DFT results

Q: What does r2SCAN shifted to the HSE06 gap give for La2N2S [C2/c]?
A: The refractive index at 589 nm for light polarized at 22° to a is 3.00, the refractive index along the b axis at 589 nm is 3.18 and the index of refraction at 589 nm for light polarized 11° from the c-axis is 3.22.